formula	symmetry	method	remark	average volume per atom [Å³/atom]
Ba2Mg2AsPO	Cmcm, orthorhombic	DFT (r2SCAN)	-	23.0
FeRh2Al8	Immm, orthorhombic	DFT (PBEsol)	not the ground state	14.4
La2Cu4GeSbP2	I2_12_12_1, orthorhombic	hybrid DFT (HSE06)	-	18.5
MgBeCd4Zn2Te8	Cm, monoclinic	DFT (r2SCAN)	-	31.7
Rb2CaZn2Se4	C2/m, monoclinic	r²SCAN+rVV10	-	27.5
CuAg4Au3Al	Cm, monoclinic	DFT (PBEsol)	-	16.0
TlCuS	P4/nmm, tetragonal	DFT (LDA)	-	19.2
Sr4PdAu3Zn4	Pm	PET-OMat-S (machine-learned potential)	-	24.0